DFT results

| formula | space group | functional | remark | magnetic moment [Bohr magnetons per atom] |
|---|---|---|---|---|
| PbIn$_7$Ga$_{24}$N$_{32}$ | P$\bar{4}$3m | r2SCANh | - | 0.00 |
| GeSb4Se7 | P-3m1 | r2SCAN+rVV10 | - | 0.00 |
| ScPd$_2$Pb | Fm$\bar{3}$m | r2SCAN | - | 0.00 |
| Ba$_2$GdMoO$_6$ | C2/m | r2SCAN+U | - | 0.00 |
| Ba$_4$Nb$_3$O$_{10}$ | I4/mmm | r2SCAN | - | 0.00 |
| murdochite-type Ni$_6$MnO$_8$ | - | PBEsol | the magnetic order is undecided | 0.20 |
| BaNd2S4 | Pnma | r2SCAN | 4f moments left out | 0.00 |
| AgCdInS$_3$ | Cc | r2SCAN+rVV10 | - | 0.00 |
| Pb31OsSe32 | Fmm2 | r2SCAN+rVV10 | - | 0.00 |
| Cu$_4$Ga | I4/m | r2SCAN | - | 0.00 |
| BaGa3Sn | I4mm | r2SCAN | - | 0.00 |
| zincospiroffite (Zn$_2$Te$_3$O$_8$) | - | r2SCAN | - | 0.00 |
| Sc$_3$Zn | Pm$\bar{3}$m | r2SCAN | the magnetic order is undecided | 0.25 |
| RhSi$_2$O(PO$_4$)$_3$ | P321 | r2SCAN | - | 0.00 |
| Co$_5$Ga$_6$ | Immm | r2SCAN | - | 0.00 |
| Ba4Pd3 | C2/m | r2SCAN | the magnetic order is undecided | 0.04 |
| Ti6PdZn | Pm-3 | r2SCAN | - | 0.00 |
| Ca$_6$MoO$_8$ | Fm$\bar{3}$m | r2SCAN+U+rVV10 | - | 0.00 |
| V$_5$S$_4$ | I4/m | PBEsol | - | 0.00 |
| Sm2TmSi2 | P4/mbm | r2SCAN | 4f moments left out; the magnetic order is undecided | 0.09 |
| Ca3Al2O6 | R-3m | r2SCAN | - | 0.00 |
| K$_2$Cu$_2$Te$_5$ | Cmcm | r2SCAN+rVV10 | - | 0.00 |
| HfW$_2$O$_8$ | C2/c | r2SCAN | - | 0.00 |
| RbBa$_4$Sb$_3$O | I4/mcm | r2SCAN+rVV10 | - | 0.00 |
| LaNi$_2$As$_2$ | P4/nmm | r2SCAN | - | 0.00 |
| Tl2MoO4 | C2 | r2SCAN | - | 0.00 |
| HfZr$_2$Se$_6$ | P$\bar{3}$m1 | r2SCAN | - | 0.00 |
| YSc$_2$N$_3$ | P$\bar{3}$m1 | r2SCANh | - | 0.00 |
| Sc$_5$SbSe$_4$ | Immm | r2SCAN+rVV10 | - | 0.00 |
| Sc$_8$Te | P$\bar{6}$2m | r2SCAN+rVV10 | - | 0.00 |
| BaHf$_7$AsO$_{16}$ | P1 | r2SCAN | the magnetic order is undecided | 0.04 |
| ordered ScTe$_{0.5}$S$_{0.5}$ | R$\bar{3}$m | r2SCAN+rVV10 | - | 0.00 |